Simulation summary

compound, space group, system, method, remark, result
wurtzite BeO, -, "F at the O position (F(O)), total magnetic moment 0 μB for q = -1 and 1 μB for q = -2", r²SCAN, one charge is never the lowest (negative U); one charge would lose its carrier to a band; such energies were too low in their lab check, "vertical optical ionization energy, electron to the conduction band, initial charge state -2 1.87 eV; classical (Franck-Condon) emission energy for radiative hole capture at charge -2 6.69 eV"
wurtzite AlN, P63mc, "vacancy of N next to interstitial H, charge -1, C1 but nearly Cs symmetry, local vibrational mode: the 3rd highest of 3", PBEsol at r2SCAN's lattice, -, harmonic wavenumber 1118 cm-1
amorphous In-Ga oxide (In:Ga = 1:1), -, "In atom (with a share of the trapped electrons; neighbours O at 2.13 and 2.21 Å; nearest metal Ga at 3.15 Å; 2.82 Å from the defect) at interstitial H (charge -1; as a hydroxyl; nearest metals Ga at 2.4 Å, In at 2.7 Å, In at 2.8 Å, Ga at 3.0 Å and Ga at 3.1 Å)", r²SCAN, "not checked against measurements; a learned potential made the glass; it may ionize in a larger cell; metals trap two of the electrons, and in HSE06 such forms are almost never as stable as charge +1; without the cell's charged background, about 0.2 eV higher per unit of positive charge; with the core hole its sign may differ", "initial-state contribution to the In 1s binding energy shift from the average over In atoms in the defect-free film 0.10 eV; In 1s binding energy shift without final-state effects, relative to the same atom in the absence of the defect 0.03 eV"
non-crystalline In-Zn oxide of metal composition In:Zn = 1:5, -, "O atom (bonded to 1 In and 3 Zn at 1.97 to 2.21 Å), pristine structure from quench run 4", LAK on r2SCAN geometries, such values missed their lab check; a learned potential made the glass, oxygen-17 quadrupolar coupling C_Q -2.20 MHz
Si, -, "substitutional Zn dopant complexed with the Cr interstitial (Zn(Si)–Cr(i)), charge 0, spin 2, about Cs symmetry, nucleus: Si with 4 Si at 2.33 to 2.36 Å, 4.86 Å from the atom with the most spin, mean of 2 alike", HSE, -, spin density integrated over the atom's Voronoi cell 0.007 electrons; integrated s spin density inside the atomic PAW sphere 0.002 electrons; atomic p spin population ρ_p (PAW sphere) -0.001 electrons; integrated d spin density inside the atomic PAW sphere 0.001 electrons
amorphous phase of In-Ga-Zn-O with 3:2:1 cation stoichiometry, -, "O atom (of a hydroxyl; neighbours Ga at 1.88 Å (which has 4 O), Zn at 2.07 Å (5 O); H at 0.969 Å; 0.97 Å from the defect) at interstitial H (charge +1; as a hydroxyl; nearest metals Ga at 2.4 Å, Zn at 2.5 Å, Ga at 2.8 Å, Zn at 2.9 Å and Ga at 3.1 Å)", r²SCAN, "not checked against measurements; a learned potential made the glass; without the cell's charged background, about 0.2 eV higher per unit of positive charge; with the core hole its sign may differ", "initial-state contribution to the O 1s binding energy shift from the average over O atoms in the defect-free film 0.76 eV; O 1s binding energy shift without final-state effects, relative to the same atom in the absence of the defect 0.67 eV"
theta-Al2O3, -, "Hf at the Al position complexed with N at the O position (Hf(Al)–N(O)), charge -1, spin 1/2, on the Al site with 6 O at a mean 1.93 Å and the O site with 4 Al at a mean 1.93 Å, about Cs symmetry, nucleus: O with 3 Al at 1.77 to 1.86 Å, 3.4 Å from the atom with the most spin", HSE, -, atomic p spin population ρ_p (PAW sphere) 0.015 electrons
Ru(acac)2(CO)2* → Ru(acac)(CO)2* + acac* on Ru(0001)/NH (3.8 NH per nm²), -, "1.59 nm² cell, acac: acetylacetonate", rev-vdW-DF2, DFT didn't follow the whole path, "ruthenium-oxygen distance in the activated complex (bond being broken) 2.22 Å; imaginary frequency of the transition state (magnitude, rigid slab) 38 cm-1; net atomic Bader charges summed over the adsorbate in the transition state -1.55 e; zero-point energy correction to the forward activation energy -0.06 eV"
clean Ta(110), -, "Mo atom (bonded to 6 C, and to 2 Ta of the surface) of intact adsorbed Mo(CO)6, adsorbed at an areal density of 0.81/nm²", r2SCAN+rVV10, -, shortest Mo-C bond distance 2.00 Å; longest Mo–C bond 2.33 Å; Mo–Ta bond length to the surface 2.76 Å; vertical distance above the highest heavy atom of the adsorbate-free surface 2.2 Å
monoclinic HfO2, "P21/c, No. 14", "Ca at the Hf position complexed with Si at the Hf position (Ca(Hf)–Si(Hf)), charge -2, atom: O with 1 Si at 1.62 Å, 1 Hf at 2.01 Å and 1 Ca at 2.30 Å, 1.6 Å from the defect", PBEsol ΔSCF on r2SCAN geometries, such values missed their lab check, oxygen 1s core-electron binding energy minus its value at the same site in the defect-free lattice 0.16 eV; O 1s XPS chemical shift vs. the mean of all oxygen sites in the defect-free crystal -0.07 eV
cubic BN, -, "Si interstitial (Si(i)), q = +2, without phonon-carrier scattering", r2SCAN + T-matrix and Boltzmann transport, this method missed its lab check on dopants that give free carriers; the defect's scattering is probably a little low, "phonon thermal conductivity at 300 K and a defect density of 1 × 10¹⁷ cm⁻³ 809 W/mK; κ_lat(300 K) at a defect concentration of 1×10¹⁸ cm⁻³ 764 W/mK; κ_L at 300 K with 1 × 10¹⁹ defects/cm³ 550 W/mK; k_ph (300 K, defect conc. 1e20 cm⁻³) 219 W/mK"
4H-SiC, -, "Ti at the Si position complexed with the O interstitial (Ti(Si)–O(i)), 4H polytype, charge +1, Cs symmetry, atom: the defect's O, with 1 C, 1 Si and 1 Ti as neighbours", r²SCAN, -, "ω_E (stiffest axis, all other atoms clamped) 907 cm-1; Einstein wavenumber along the intermediate principal axis (all other atoms fixed) 605 cm-1; Einstein wavenumber along the softest principal axis (all other atoms fixed) 270 cm-1"
amorphous Ga-Zn oxide (Ga:Zn = 1:2), -, "O atom (neighbours Ga at 1.86 Å (which has 4 O), Zn at 2.02 Å (3 O), Zn at 2.03 Å (5 O), Zn at 2.15 Å (4 O); 2.67 Å from the defect) at an O vacancy (charge 0; the missing O was bonded to 1 Ga and 3 Zn; nearest metals Zn at 1.5 Å, Ga at 1.7 Å, Zn at 2.2 Å, Zn at 2.2 Å and Zn at 3.3 Å), 1 eV broadening, energy scale calibrated to ZnO's measured peak", LAK with a full core hole on r2SCAN geometries, not checked against measurements; a learned potential made the glass, O K-edge σ_abs at peak 1 of 2 1.02 Mb; cross section at the 2nd of 2 maxima in the O K-edge NEXAFS 0.81 Mb
TiSi, Pnma, "Pd migration by the vacancy mechanism, on Ti's site, paired with a vacancy of Ti, axes b < c < a", optB86b-vdW on r2SCAN geometries, not checked against measurements; activation energies built on it missed their lab check, "migration energy along [010] 3.17 eV; upper bound on the migration barrier for three-dimensional diffusion 3.62 eV; highest saddle-point energy for solute jumps, relative to the most stable solute–vacancy pair 1.33 eV"
the aqueous cleavage of the Si-O bond of Si(CH3)(OH)2-OSiH3 (a cluster model of a low-k organosilicate) by OH⁻, -, "no further explicit waters, etchant at 1 mol/L, associative path", LC-ωPBE-D3(BJ)/SMD//B3LYP-D4, "this method missed its lab check; with so few waters the separated reactants lie too high, so the etchant seems too reactive", "ΔG(separated reactants → reactant complex) at 25 °C -44.9 kJ/mol; ΔG_TS1 relative to the sum of the isolated reactants (Si–O bond making, T = 25 °C) 16.3 kJ/mol; ΔG_IM relative to the sum of the isolated reactants (adduct intermediate, T = 25 °C) -14.5 kJ/mol; Gibbs free energy change ΔG on going from the separated reactants to the second TS (Si–O scission) at 25 °C -3.7 kJ/mol; ΔG of the product complex vs. separated reactants (25 °C) -41.5 kJ/mol"
"aqueous conversion of [CeF3(H2O)4] (distorted pentagonal bipyramidal, doublet) to [CeF3(H2O)2] (trigonal bipyramidal, doublet)", -, balanced with H2O(l), PBE0-D3(BJ)/SMD//B3LYP-D4 with no outer waters, not checked against measurements, ΔG° at 25 °C -12.9 kJ/mol
"TiN(111) covered by 2/3 ML O + 1/3 ML OH, both on the N sites that continue the bulk lattice", -, "C atom (in CHF2; bonded to H and 2 F, and to O of the surface) of reacted CF2 (turned into CHF2 (with H from the slab, on O)), adsorbed at an areal density of 1.08/nm²", r2SCAN+rVV10, an idealized termination; other products may be lower, C-H bond distance 1.09 Å; shortest C-F bond distance 1.36 Å; longest C–F bond 1.37 Å; C–O bond length to the surface 1.36 Å; vertical distance above the highest heavy atom of the adsorbate-free surface 1.4 Å
clean monoclinic ZrO2(-111) slab, -, "Br atom (in Br3Si; bonded to Si; one of 2 alike) of reacted SiBr4 (split into Br3Si (on O and Zr) and Br (on Zr)), adsorbed at an areal density of 0.75/nm²", PBEsol ΔSCF on r2SCAN+rVV10 geometries, "its lab check passed, but had no case like this; other products may be lower", binding energy E_b of the bromine 3d5/2 level with respect to the vacuum level of the surface without adsorbates (calibrated to one measured line) 75.72 eV
gaseous Mo(SiF2I)I3, -, -, PW6B95-D3(BJ)//ωB97X-D3(BJ), "the singlet is spin-contaminated, so the true gap may be twice this", E(singlet) − E(triplet) 43.2 kJ/mol
C on Si's site near the interface of nitrided SiO2 on the polar faces of 4H-SiC, -, "0.9 Å into the amorphous SiO2 from interface 2, the C face, (000-1), of 4H-SiC against nitrided SiO2, at a site bonded to 1 C + 3 O", HSE, one site in one model, "net magnetic moment (spin only) in charge state 0 0.00 Bohr magnetons; shortest bond length of the C atom, to O, charge state 0 1.198 Å; IAO charge on the carbon atom (q = 0) 0.57 e"
"α-AlF3(01-12), six-coordinated site", -, "reaction Al(PMe3)2* + 3 F* → Al vacancy + AlF3(PMe3)2(g) at a top Al atom (originally bonded to 6 F), lateral cell area of 1.92 nm²", HSE06-D3(BJ)//r2SCAN+rVV10, not checked against measurements; a state may be metastable, energy to desorb the etch product 4.18 eV
alpha-quartz SiO2, -, "Sn at the Si position complexed with the H interstitial (Sn(Si)–H(i)), total magnetic moment 0 μB for q = +1 and 1 μB for q = 0", DD-r2SCAN, -, ΔQ (+1/0) 8.21 amu^½ Å; maximum ionic displacement between the +1 and 0 charge states 0.72 Å
a shorted capacitor of polar (Pca21) Hf0.5Zr0.5O2 (001) between Si-ended CoSi2(001) electrodes, -, "8 cation planes thick, ordered alloy, fluorite-type CoSi2 strained to fit the film, abrupt single-domain model, polarization counted from cubic fluorite, with 1/2 O removed for each outermost cation at its top interface, polarized toward the top interface", LDA on r2SCAN+rVV10 geometries, the same calculation in HSE06 missed its lab check; the electrode is strained by up to 5.1%, n-type SBH (polarization away from the interface) 1.18 eV; n-type SBH (polarization into the interface) 1.06 eV; depth of the valence-band maximum below the electrode Fermi level (P away from the interface) 2.79 eV; hole barrier height for polarization directed toward the interface 2.91 eV
InP, -, "P on the In site complexed with P on the In site (P(In)–P(In)), charge -1, spin 1/2, about C1 symmetry, nucleus: P with 3 P at 2.22 to 2.26 Å, part of the defect, 4.81 Å from the atom with the most spin", DD-PBE0 on HSE06 geometries, "this charge is never the stable one; rough, as it's sensitive to the k-mesh; the isotropic part lacks core polarization", "A_iso(³¹P) -4.59 MHz; anisotropic part of the ³¹P hyperfine tensor, (A∥ − a_iso)/2 3.15 MHz"
non-crystalline In-Ga oxide of metal composition In:Ga = 1:5, -, "Ga atom (bonded to 5 O; 2.32 Å from the defect) at an O vacancy (charge +2; the missing O was bonded to 4 Ga; nearest metals Ga at 2.2 Å, Ga at 2.3 Å, Ga at 3.1 Å, Ga at 3.1 Å and Ga at 3.1 Å)", LAK on r2SCAN geometries, such values missed their lab check; a learned potential made the glass; includes a lasting rearrangement of the glass, ⁷¹Ga C_Q -20.4 MHz
wurtzite ZnO, P63mc, "Ag on Zn's site next to interstitial Li, charge +1, spin 1/2, about Cs symmetry, nucleus: Zn with 4 O at 1.94 to 2.03 Å, 2.79 Å from the atom with the most spin", HSE, the isotropic part lacks core polarization, isotropic hyperfine coupling constant of ⁶⁷Zn -10.5 MHz; ⁶⁷Zn dipolar hyperfine coupling T (A∥ = a_iso + 2T) -1.22 MHz
amorphous phase of In-Ga-Zn-O with 2:3:1 cation stoichiometry, -, "Ga atom (bonded to 4 O at 1.82 to 1.86 Å), pristine structure from quench run 4", LAK on r2SCAN geometries, such values missed their lab check; a learned potential made the glass, ⁷¹Ga C_Q -4.5 MHz
"ABC-type thermal Rh ALD on Rh(211) (A = Rh(cod)Cp, B = O2, C = H2)", -, "doses: 10 Pa for 2 s then 100 Pa for 10 s then 100 Pa for 10 s, with 5 s purges, cod: 1,5-cyclooctadiene", a mean-field microkinetic model on RPBE//rev-vdW-DF2 (worse than guessing on published processes), "this model missed its lab check; every site acts as a step edge in the model; the precursor already loosens a ligand as it lands; the model has no sink for the precursor's carbon, so any that stays limits growth; saturation is unsure, as dense layers rebuild the surface; no growth of Rh; that may be false, as this functional puts deposition too far uphill", net areal density of Rh atoms added per cycle at 100 °C 0.00 atoms/nm²; net areal density of Rh atoms added per cycle at 200 °C 0.00 atoms/nm²; net areal density of Rh atoms added per cycle at 300 °C 0.00 atoms/nm²
H3PO4-promoted Si–N hydrolysis of the silicon nitride model cluster SiF3-NHSi(NH2)3 in water, -, "3 extra explicit H2O, [etchant] = 1 M, associative pathway", r2SCAN-D4/SMD//B3LYP-D4, this method missed its lab check, "ΔG(separated reactants → reactant complex) at 25 °C -13.0 kJ/mol; ΔG_TS1 relative to the sum of the isolated reactants (Si–O bond making, T = 25 °C) 2.3 kJ/mol; ΔG(INT1, adduct) at 25 °C relative to separated reactants -11.9 kJ/mol; free energy of the hydrogen-transfer transition state TS2 with respect to the isolated reactants at 25 °C -11.0 kJ/mol; ΔG(separated reactants → adduct Int2) at 25 °C -49.9 kJ/mol; G(TS3, H transfer) − G(isolated reactants) at 25 °C -37.0 kJ/mol"
aqueous-phase [TeO(C2H3O2)2(OH)3]−, -, "octahedral, singlet, ligand bound by 2 carboxyl O; ligand, in any protonation state: acetate", B3LYP-D4/C-PCM with 12 explicit outer waters, -, mean tellurium–carboxyl oxygen bond length 2.109 Å; d_avg(Te=O) 1.852 Å; average tellurium–hydroxide bond distance 1.962 Å; number of H-bonds donated by the solute to the outer waters 1; number of HOH···solute hydrogen bonds from the outer waters 7
SiH2I2 adsorbed on Si-terminated MnP-type RhSi(011) (axes b < a < c) precovered with 4.4 PF3 per nm², -, simulation cell of 1.58 nm² in the surface plane, r2SCAN+rVV10//rev-vdW-DF2, the same calculation in rev-vdW-DF2 missed its lab check on clean surfaces, adsorption energy E_ads (negative = bound) -0.42 eV
"hydroxylated hexagonal La2O3(0001), with 10.0 OH per nm²", -, "those unreacted O-H bonds that were held in place (3 per cell) around the step O-H* + MoO2Cl2 → O-MoO2Cl* + HCl, 1.2 nm² cell", finite-field PBEsol, not checked against measurements; one of several forms of this termination; each bond is taken as a local mode, total IR absorption intensity of these bonds' stretches in the step's initial state (E-field along the surface normal) 28 km/mol